Calculated properties

| Compound | Symmetry | Method | Result |
|---|---|---|---|
| Ca₃AgAl₃Si₂ | P6̄2m | r2SCAN meta-GGA | magnitude of the Al quadrupole coupling constant 4.32 MHz; frequency of the uppermost Al NQR line 1.29 MHz; Si-site Vzz -4.55 ×10²¹ V/m²; η of the EFG at Si 0.00 |
| Cu2O3 | R-3c | r2SCAN meta-GGA | magnitude of the O quadrupole coupling constant 5.00 MHz; frequency of the uppermost O NQR line 1.43 MHz |
| Sr₂ZnIn₄Ga₃ | P4̄m2 | r2SCAN meta-GGA | magnitude of the Zn quadrupole coupling constant 12.8 MHz; frequency of the uppermost Zn NQR line 3.83 MHz |
| In₂ZrI₄Cl₂ | C2/m | r2SCAN+rVV10 | magnitude of the Zr quadrupole coupling constant 48.6 MHz; frequency of the uppermost Zr NQR line 14.6 MHz; I-site Vzz -14.9 ×10²¹ V/m²; η of the EFG at I 0.80; magnitude of the I quadrupole coupling constant 248 MHz; frequency of the uppermost I NQR line 67.8 MHz |